DFT results

crystal & system & theory & remark & result \\
\hline
pristine Ru(0001) & reaction SiMe2(tBu)(NMe2) → C8H20NSi* + H* (by C-H scission; SiMe2(tBu)(NMe2) = (tert-butyl)(dimethylamino)dimethylsilane), 1.01 nm² supercell & r2SCAN+rVV10 & - & C–H separation at the saddle point for the bond that breaks 1.43 angstrom; lower bound for the imaginary normal-mode frequency of the first-order saddle point 848 cm-1; ZPE correction to the transition-state energy, relative to the separated reactants -0.14 eV \\
pristine Rh(111) & reaction BuSH → C4H9S* + H* (by C-H scission; BuSH = butanethiol), 0.99 nm² supercell & r2SCAN+rVV10 & r2SCAN+rVV10's magnetism here may be an artefact & C–H separation at the saddle point for the bond that breaks 1.55 angstrom; lower bound for the imaginary normal-mode frequency of the first-order saddle point 900 cm-1 \\
pristine W(110) & reaction Si(OH)(OtBu)3 → C12H27O4Si* + H* (by C-H scission; Si(OH)(OtBu)3 = tris(tert-butoxy)(hydroxy)silane), 1.13 nm² supercell & r2SCAN+rVV10 & crowded by its periodic images & C–H separation at the saddle point for the bond that breaks 1.47 angstrom; lower bound for the imaginary normal-mode frequency of the first-order saddle point 1166 cm-1 \\
otherwise H-covered Si(001)-2×1 & reaction CH3* + H* → CH4(g) (recombinative desorption) at neighbouring atoms of two dimers in one row (Si-CH3 and Si-H), 2.36 nm² cell & r2SCAN+rVV10 & - & transition-state interatomic distance of the C–H bond made in the reaction 1.33 angstrom; transition-state interatomic distance of the Si–C bond broken in the reaction 2.15 angstrom; transition-state interatomic distance of the Si–H bond broken in the reaction 2.01 angstrom; lower bound on the size of the imaginary frequency along the reaction coordinate at the TS 1136 cm-1 \\
bare TiN(100) & reaction Ru(EtCp)2 → C14H17Ru* + H* (by C-H scission, on the surface's metal atoms; Ru(EtCp)2 = bis(ethylcyclopentadienyl)ruthenium), 1.16 nm² cell & r2SCAN+rVV10 & crowded by its periodic images & C–H separation at the saddle point for the bond that breaks 2.07 angstrom; lower bound for the imaginary normal-mode frequency of the first-order saddle point 85 cm-1; ZPE correction to the transition-state energy, relative to the separated reactants -0.23 eV \\
H-covered InP(001)-2×2 & reaction Ga(C2H5)3(g) + H* → Ga(C2H5)2* + C2H6(g) (exchange with a surface group; the molecule's C atom bonds to the surface group's H atom, and the rest of the molecule stays on the surface) at a surface P atom, one H on each dimer, 1.39 nm² cell & r2SCAN+rVV10 & - & transition-state interatomic distance of the C–H bond made in the reaction 1.52 angstrom; transition-state interatomic distance of the Ga–C bond broken in the reaction 2.17 angstrom; transition-state interatomic distance of the P–H bond broken in the reaction 1.64 angstrom; lower bound on the size of the imaginary frequency along the reaction coordinate at the TS 935 cm-1 \\
(0001)-oriented GaN with −3.0% in-plane lattice strain and an otherwise H-covered surface & reaction CH3* + H* → CH4(g) (recombinative desorption) at two neighbouring top atoms (Ga-CH3 and Ga-H), θ_H = 0.75 ML, cell area 0.99 nm² & r2SCAN+rVV10 & - & transition-state interatomic distance of the C–H bond made in the reaction 1.32 angstrom; transition-state interatomic distance of the Ga–C bond broken in the reaction 2.20 angstrom; transition-state interatomic distance of the Ga–H bond broken in the reaction 1.99 angstrom; lower bound on the size of the imaginary frequency along the reaction coordinate at the TS 978 cm-1 \\
H-passivated In0.25Ga0.75N(0001), except at the reaction site & reaction CH3* + H* → CH4(g) (recombinative desorption) at two neighbouring top atoms (Ga-CH3 and Ga-H), θ_H = 0.75 ML, cell area 1.11 nm² & r2SCAN+rVV10 & one random arrangement of the alloy & transition-state interatomic distance of the C–H bond made in the reaction 1.36 angstrom; transition-state interatomic distance of the Ga–C bond broken in the reaction 2.20 angstrom; transition-state interatomic distance of the Ga–H bond broken in the reaction 1.94 angstrom; lower bound on the size of the imaginary frequency along the reaction coordinate at the TS 1145 cm-1 \\